Calculated properties

crystal, case, method, remark, "SAM thickness (uncoated surface's top atom to molecules' top atom, H atoms excluded) [angstrom]"
Ir(111) (clean surface), "ordered monolayer of the amine C6H7N (R-NH2 → RNH2*, R = phenyl), 3.93 molecules per nm², 2 per cell", rev-vdW-DF2, this kind of calculation missed its lab check, 5.2
Pt(111) (clean surface), "ordered monolayer of the sulfonic acid C12H26O3S (R-SO3H → RSO3* + ½ H2, R = dodecyl), 5 molecules per nm², 1 per cell", rev-vdW-DF2, this kind of calculation missed its lab check; includes a rearrangement of the surface, 16.0
bare (110) surface of RuAl, "ordered monolayer of the phosphonic acid C12H24F3O3P (R-PO(OH)2 → RPO3H* + ½ H2, R = 12,12,12-trifluorododecyl), 3.19 molecules per nm², 2 per cell", rev-vdW-DF2, this kind of calculation missed its lab check; r2SCAN+rVV10's magnetism here may be an artefact, 13.0